PBEsol run on P1 Sc3 Te1 (P-1), neutral O in an interstitial position (O(i)), 30-site supercell finished: near-Fermi-level density of states (DOS, window half-width ≈ 0.4 eV) = 0.760 states/eV per atom
PBEsol run on Ca6SeTe5 (C2/m) finished: Voigt–Reuss–Hill shear modulus = 26.53 GPa, isotropic Young's modulus in the Voigt–Reuss–Hill (VRH) scheme = 65.74 GPa, VRH Poisson's ratio = 0.239, longitudinal wave velocity of the polycrystalline aggregate = 4.201 km s⁻¹, transverse wave speed cT in a polycrystalline solid = 2.461 km s⁻¹, Debye temperature from elastic constants = 260.8 K
r2SCAN run on Cu1 Pt3, slab cut parallel to the (110) plane, thickness ≈ 10 Å, indexed as {100} in the underlying cubic cell, Pd substituted for the outermost Pt finished: theoretical energy gap = 0.0 eV
BLYP run on Mo2 Ta3 (I4/mmm) finished: near-Fermi-level density of states (DOS, window half-width ≈ 0.4 eV) = 0.903 states/eV per atom
PBEsol run on ScNi8P2 (C2/m), (001) surface, 13.4 Å film finished: surface energy = 2.2 J/m2
rev-vdW-DF2 run on As1 Sb2 Te2 (C2/m) finished: ΔHf = 0.0 eV atom⁻¹
LDA run on La2 S1 Se1 Te4 (Amm2) finished: near-Fermi-level density of states (DOS, window half-width ≈ 0.2 eV) = 0.168 states/eV per atom
HISS+SOC run on In3BAs2Sb2 (Cm), (010) surface, 4.2 Å film finished: conduction band minimum below the vacuum level = 3.6 eV
HSE06 run on Re2 S1 Se7 W2 (P1), neutral Se monovacancy (V(Se)) (site 6 of 7), 24-site supercell, all Δμ = 0 relative to the elemental phases (remark: doubtful: it includes the strain energy of another functional's geometry) finished: energy of formation = 2.0 eV
HSE06 run on calcium hexafluorotitanate (CaTiF6) (Fm-3m) finished: theoretical energy gap = 7.1 eV
PBEsol run on Ge1 O4 Si1 (I41md) finished: average ε∞ = 3.873, directionally averaged long-wavelength refractive index = 1.968, optical birefringence (extraordinary minus ordinary) = 0.069
r2SCAN run on B2 Fe1 Rh5 Ti2 (P4/mbm), Rh-site Cu (Cu(Rh)) (14-fold site), 1 of 20 replaced finished: a = 9.104 Å, unit-cell edge length c = 3.014 Å, ⟨d⟩ from the doped site to its 2 NNs = 2.146 Å, volume change per atom = -0.373 %
PBEsol run on Al1 C2 K1 O6 (R-3), O-site N (N(O)), dopant: N, 4.17% finished: net spin magnetic moment per cell = 1 μ_B, maximum site-projected spin moment = 0.415 μ_B
r2SCAN run on Ca2PtAu (P21/m), (100) surface, 10.8 Å film finished: surface energy = 0.6 J/m2
r2SCAN run on Al8 Mo2 W1(100) (C2/m), 9.0 Å thick film finished: mean nearest-neighbor separation = 2.619 Å, geometric slab thickness excluding atomic radii = 8.444 Å, minimum interatomic distance = 2.560 Å
PBEsol run on spinel nickel germanate, Ni-site In (In(Ni)), 1 of 8 replaced finished: substitutional energy = -0.8 eV
r2SCAN+SOC run on C1 N3 Nb2 Ti2 (C2/m) (remark: doubtful: it includes the strain energy of another functional's geometry) finished: ΔHf = -1.4 eV atom⁻¹
MS-PBEl run on Mg2 Pd3 Zn4 (C2/m) (remark: doubtful: it includes the strain energy of another functional's geometry) finished: ΔHf = -0.5 eV atom⁻¹
r2SCAN run on dicobalt germanide (Co2Ge), slab cut parallel to the (100) plane, ~7 Å thick, outermost Co replaced by Pt (remark: doubtful) finished: work function φ = 4.7 eV
WC run on Cu1 Ga1 Pd1(100) (I4mm), 7.7 Å thick film finished: near-Fermi-level density of states (DOS, window half-width ≈ 0.2 eV) = 0.497 states/eV per atom
PBEsol+SOC run on Al1 Ca3 Ir6 Nb3 Zn2 (F222) finished: atomic volume = 19 A^3/atom
BLYP run on Fe2 Pt3 (Fdd2) finished: theoretical energy gap = 0.0 eV
LDA run on Al2 Ca3 Ga4(010) (C2/m), 8.8 Å thick film (remark: doubtful: it includes the strain energy of another functional's geometry) finished: surface energy = 1.2 J/m2
vdW-DF2 run on cubic tantalum carbide finished: near-Fermi-level density of states (DOS, window half-width ≈ 0.4 eV) = 0.347 states/eV per atom